SrCaMgSbAs (Cmc21), O(Sb) center by r2SCAN+rVV10 with HSE06 band edges -> zero-phonon line energy E_ZPL for capture of a hole by the defect with charge 0 1.19 eV, d_FC (hole capture, initial charge state 0) 0.77 eV
ordered Ga0.5Al0.5N (I-42d), (101)-oriented surface, outermost layer a half layer of N, subsurface Ga by r²SCAN -> azimuthally averaged tensile surface stress -0.2 N/m
Bi3IrO7 (Cmcm), (011)-oriented surface, outermost layer O, subsurface 2 O by r²SCAN -> out-of-plane displacement of outer oxygen atoms (positive away from the slab centre) -0.03 angstrom
B2AsP (P-4m2), H(i) center by DD-RSH-CAM -> transition level ε(+/0) measured from the VBM 0.73 eV, transition level ε(+/0) measured down from the CBM 1.06 eV, transition level ε(0/−) measured from the VBM 1.54 eV, transition level ε(0/−) measured down from the CBM 0.24 eV